* solid Al2Mg(acac)4(OiPr)4, molecular crystal, space group Ccce, 2 formula units per primitive cell: r²SCAN+rVV10//rev-vdW-DF2 (remark: the same calculation in rev-vdW-DF2 missed its lab check on differences between like compounds; melting and decomposition are ignored) log10 of the vapor pressure in Pa (25 °C) -13.0, log10 of the vapor pressure in Pa (200 °C) -0.5, log10 of the vapor pressure in Pa (250 °C) 1.6, log10 of the vapor pressure in Pa (300 °C) 3.2, sublimation temperature at a vapor pressure of 1 Torr 539 K
* Ir(111)-(2×2)-O (θ = 1/4, fcc sites), Co atom (in C10H10Co2O4; bonded to 5 C and Co) of reacted dicobalt hexacarbonyl tert-butylacetylene (split into C10H10Co2O4 (on Ir), CO (on Ir and O) and CO2 (with O from the slab, with no bond to the surface)), coverage 0.98 per nm²: r²SCAN ΔSCF on r²SCAN+rVV10 geometries (remark: not checked against measurements; other products may be lower; less sure for a transition metal in a compound) initial-state part of the Co 2p3/2 shift (relative to Co bonded to 5 C and Co in gaseous CCTBA, after adding the adsorbate-free surface's work function) 0.20 eV
* amorphous In-Zn oxide (In:Zn = 5:1), O atom (neighbours Zn at 2.06 Å (which has 4 O), In at 2.17 Å (5 O), In at 2.22 Å (6 O), In at 2.33 Å (5 O); 2.49 Å from the defect) at an O vacancy (charge 0; the missing O was bonded to 3 In and 1 Zn; nearest metals In at 2.1 Å, Zn at 2.1 Å, In at 2.1 Å, In at 2.4 Å and In at 3.8 Å): DFT-r2SCAN (remark: not checked against measurements; a learned potential made the glass; it may ionize in a larger cell; with the core hole its sign may differ) initial-state O 1s binding-energy shift (relative to its element's mean in the defect-free film) 0.65 eV, initial-state O 1s binding-energy shift (relative to the same atom without the defect) 0.50 eV
* single oxygen vacancy near the interface between (100)-oriented orthorhombic Hf0.5Zr0.5O2 and the amorphous Al2O3 beneath it, 4.2 Å into the amorphous Al2O3 from interface 1, at a site bonded to 3 Al: DFT-r2SCAN (remark: one site in one model; not converged with the cell's size; a lower structure may be missing; the same calculation in HSE06 missed its lab check) transition level above valence band of orthorhombic Hf0.5Zr0.5O2 (+2/0) 3.00 eV